MgCp2 adsorbed on Si(100)-(2×1), with one NH2 and one H on each dimer, and every NH2 on the same side of the row, intact molecule, surface coverage 0.85 nm^-2 by r²SCAN+rVV10 (remark: partly dissociated, with a bond stretched by over 18%) → shortest bond from adsorbate Mg to surface N 2.25 Å, largest change in Mg–C bond distance upon adsorption 1.167 Å, largest change in d(C–C) from the free to the adsorbed molecule -0.012 Å